| Crystal | System | Theory | Remark | C_Q (e²qQ/h) of ¹⁷O [MHz] |
|---|---|---|---|---|
| amorphous InGaZnO$_4$ with a low mass density of 5.53 g cm⁻³ | O atom (bonded to 1 In, 2 Ga and 1 Zn at 1.88 to 2.16 Å), pristine, quenched model 3 | LAK on r2SCAN geometries | such values missed their lab check; a learned potential made the glass | 2.05 |